Q: What does r²SCAN+SOC give for Cl_Se (site 1 of 2) in 3R-NbSe2 (on 1 of 32 sublattice sites) (remark: doubtful: the cells may differ in a second way, such as a distortion that only some of them made, so their differences needn't come from the stated change)?
A: The DOS within ~0.4 eV of E_F is 0.607 states/eV per atom.

Task: estimate the DFT (r2SCAN) result for Si_C in Ti6CSb2 (P-62m, #189) (on 1 of 6 sublattice sites).
Answer: DOS within ~0.4 eV of E_F 0.832 states/eV per atom

Task: estimate the r²SCAN+rVV10 result for Sn_Fe in L10 PtFe (P4/mmm, #123) (on 1 of 16 sublattice sites).
Answer: DOS within ~0.4 eV of E_F 0.576 states/eV per atom, electron spin polarization in an energy window around E_F -54.20 %, net μ_spin per cell 53.47 μB and max. atomic spin moment m_s 3.318 μB

Q: What does DFT-PBEsol give for Sn2Ni2Cu3In (C2/m, #12) (remark: doubtful: the cells may differ in a second way, such as a distortion that only some of them made, so their differences needn't come from the stated change)?
A: The DOS within ~0.4 eV of E_F is 0.336 states/eV per atom.

Task: estimate the DFT-PBEsol result for Va_O (q = 0) (site 2 of 3) in GaBaP2O8 (C2/m, #12) (36-atom supercell).
Answer: DOS within ~0.4 eV of E_F 0.458 states/eV per atom

Task: estimate the vdW-DF-cx result for Si substituting for Al in Ca5Ag2Al (Fmmm) (1 in 4).
Answer: DOS within ~0.4 eV of E_F 0.683 states/eV per atom

Task: estimate the rMS-RPBEl result for SnYLa2 (P4/mmm, #123).
Answer: DOS within ~0.4 eV of E_F 1.202 states/eV per atom

Q: What does DFT (LDA) give for Va_Ag (q = 0) in Ag2PdCa3 (P4/mmm, #123) (24-atom supercell)?
A: The DOS within ~0.4 eV of E_F is 0.571 states/eV per atom.

Q: What does DFT-PBEsol give for Zn_Ti in Ti2CaO4 (Cmcm, #63) (on 1 of 12 sublattice sites)?
A: The DOS within ~0.4 eV of E_F is 0.393 states/eV per atom.

Task: estimate the DFT-PBEsol result for Hf2V3Rh (R-3m).
Answer: DOS within ~0.4 eV of E_F 0.905 states/eV per atom

Q: What does DFT-PBEsol give for Rh2Fe8MoCr (P-4m2, #115) (remark: doubtful)?
A: The DOS within ~0.4 eV of E_F is 0.982 states/eV per atom, the electron spin polarization in an energy window around E_F is 10.73 %, the max. atomic spin moment m_s is 2.242 μB and the energy of mixing ΔE_mix (reference states: CrFe4Rh and MoFe4Rh, both in space group F-43m) is 0.817 meV atom⁻¹.

Q: What does r²SCAN+SOC give for Hf_Al (6-fold site) in Al3Pt2 (P-3m1, #164) (on 1 of 18 sublattice sites)?
A: The DOS within ~0.4 eV of E_F is 0.208 states/eV per atom.